Computed values

* ZnBeS2 (space group Pmn21): r²SCAN, without spin-orbit coupling, over all directions electron effective mass m* 0.41 m_e